Computed values

crystal & space group & expt. & theory & result \\
\hline
orthorhombic Mg3Ni4P4 & #71 & - & r2SCAN & crystallographic density D_x 4.95 g/cm³; signed distance to the hull of all other phases (positive above) 48 meV/atom; cohesive energy of the solid 4.00 eV atom⁻¹; total density of states (TDOS) at E_F 0.40 per eV per atom \\
cubic Fe4Co3Ir & #229 & - & r2SCAN & crystallographic density D_x 10.12 g/cm³; signed distance to the hull of all other phases (positive above) 19 meV/atom; cohesive energy of the solid 5.19 eV atom⁻¹; total density of states (TDOS) at E_F 0.50 per eV per atom \\
rhombohedral Ni8IrAl8Si2 & #160 & - & r2SCAN & crystallographic density D_x 6.66 g/cm³; signed distance to the hull of all other phases (positive above) 31 meV/atom; cohesive energy of the solid 4.98 eV atom⁻¹; total density of states (TDOS) at E_F 0.31 per eV per atom \\
Pb8Cr7OsO32 & P1 & - & r2SCAN & crystallographic density D_x 6.35 g/cm³; signed distance to the hull of all other phases (positive above) 13 meV/atom \\
Zr2W3Re & R-3m & - & r2SCAN & crystallographic density D_x 13.98 g/cm³; signed distance to the hull of all other phases (positive above) -20 meV/atom; cohesive energy of the solid 7.37 eV atom⁻¹; total density of states (TDOS) at E_F 0.40 per eV per atom \\
rhombohedral CsBa3Ir6O19 & #146 & - & r2SCAN & crystallographic density D_x 7.80 g/cm³; cohesive energy of the solid 4.99 eV atom⁻¹; total density of states (TDOS) at E_F 0.23 per eV per atom \\
tetragonal ZrO2 & #137 & density = 6.1 g/cm³ (tetragonal, high-temperature form); ZrO2 (phase not stated): cohesive energy = 7.6 eV per atom & r2SCAN & crystallographic density D_x 6.03 g/cm³; signed distance to the hull of all other phases (positive above) 27 meV/atom; cohesive energy of the solid 7.51 eV atom⁻¹ \\
triclinic Al5O6(AsO4) & #1 & - & r2SCAN & crystallographic density D_x 3.97 g/cm³; signed distance to the hull of all other phases (positive above) 29 meV/atom; cohesive energy of the solid 5.93 eV atom⁻¹ \\